gas-phase dissociation W(OMe) → W + OCH3 by ωB97M-V//ωB97X-D3(BJ) (remark: not checked against measurements; includes a large, rough spin-orbit shift; a ground state's spin is unsure) → BDE at 0 K 4.12 eV
otherwise H-covered 4H-SiC(000-1), reaction BH2* → BH* + H* (decomposition of an adsorbed fragment; the group's H moves to a surface C atom that is two bonds from its site) at two neighbouring top atoms (C-BH2 and bare C), 0.98 nm² cell by transition-state theory on ωB97M-V//r2SCAN+rVV10 (remark: r2SCAN+rVV10 missed its lab check on barriers) → log10 of the rate constant in s⁻¹ at 1100 °C 8.6, log10 of the rate constant in s⁻¹ at 1350 °C 9.3, log10 of the rate constant in s⁻¹ at 1600 °C 9.8
La4Rh3 in I-43d, r2SCAN structure by LAK + Boltzmann transport with a constant relaxation time (remark: the same calculation in r2SCAN missed its lab check on Hall coefficients for a constant mean free path) → initial slope dρ_H/dB of the ordinary Hall resistivity at 295 K (negative if electron-like) -1.66 ×10⁻¹⁰ m³/C
Al(111) with one top-layer Al atom replaced by Pt by rev-vdW-DF2 (remark: this method missed its lab check on pure metals) → substitution energy E$_{sub}$ (Pt on the Al site, elemental solid reference states) -1.75 eV
α-quartz SiO2(10-10) with 7.6 vicinal silanols per nm², etch step (*O)3Si(OH) + HF(g) + NH3(g) → (*O)2SiF(OH) + *OH + NH3(g) (HF breaking the Si-O back bond, with NH3 as the proton's relay), 1.31 nm² cell by rev-vdW-DF2//r2SCAN+rVV10 (remark: r2SCAN+rVV10 missed its lab check on barriers) → E$_{act}$ (adsorbed reactants → TS) 1.49 eV, saddle-point energy relative to the separated-reactant asymptote 0.14 eV, energy barrier for the back reaction from the adsorbed product complex 0.11 eV
gaseous SnMe3(OSiMe3), name: trimethyl(trimethylsiloxo)tin by binary-encounter-Bethe (BEB) theory on Hartree-Fock orbitals with an ωB97M-V threshold (remark: not checked against measurements) → peak electron-impact total ionization cross section (TICS) 25.5 Å², E(σ$_{max}$) for electron-impact ionization 73 eV
initially bare α-Al2O3(0001), after adsorbing 2.9 HCl per nm², 1.37 nm² cell by r2SCAN+rVV10 → mean QTAIM (Bader) atomic charge of added H bonded to 1 O 0.63 e, d(H-O), mean for added H bonded to 1 O 0.973 Å
Zr in P63/mmc, O migration by the interstitial mechanism, in the fastest direction, nearly isotropic, under 1 bar of O2, as if the solution stayed dilute and no compound formed by PBEsol + harmonic transition-state theory on rescaled r2SCAN geometries and vibrations (remark: the same calculation in r2SCAN missed its lab check on diffusivities; beyond the dilute limit, so only a formal value) → log10 permeability in atoms/(m·s) at 100 °C 68.7, log10 permeability in atoms/(m·s) at 400 °C 46.1, log10 permeability in atoms/(m·s) at 800 °C 35.7
perovskite CaZrO3, (001) film at -1% biaxial strain, space group P21/m, pseudocubic axes a ≤ b by LDA (remark: not checked against measurements) → a 3.915 Å, b-axis length 3.915 Å, length of lattice vector c 3.986 Å, V$_{cell}$/Z 61.05 Å³, mean angle subtended at a shared anion by adjacent octahedral cations 143.6 °, maximum deviation of the cell angles from 90° 2.1 °
vacuum-separated Hf$_{0.5}$Zr$_{0.5}$O$_{2}$ (001) slab containing 6 cation layers and constructed from the monoclinic structure (space group P21/c), Hf and Zr in alternate planes, 1×2 cell, bare by r2SCAN on r2SCAN+rVV10 geometries (remark: not checked against measurements) → surface energy (mean of both faces) 1.59 J m⁻², energy measured from that of the bulk P21/c monoclinic structure 439.2 meV per cation, ΔE$_{bulk}$ of the parent phase relative to the m-phase (P21/c) 0.3 meV per cation, magnitude of the vacuum-level offset between the two faces 0.01 eV
initially bare Si0.5Ge0.5(100), with buckled dimers (p(2×2)), after adsorbing 6.5 HCl per nm², 1.23 nm² cell by r2SCAN+rVV10 (remark: a rebuilt layer, which a real surface needn't reach; from a provisional projection; one random arrangement of the alloy) → mean ICOHP of the intact back bonds to Ge, Si before the modification (surface Ge bonded to 1 H of the added atoms) -4.64 eV, mean ICOHP of the intact back bonds to Ge, Si after the modification (surface Ge bonded to 1 H of the added atoms) -5.25 eV
gas-phase reaction Si(CH2SiMe3)Cl3 → SiCl3 + CH2SiMe3 by ωB97M(2)//PBE0-D3(BJ) → bond strength as the dissociation enthalpy at T = 298 K 405.7 kJ mol⁻¹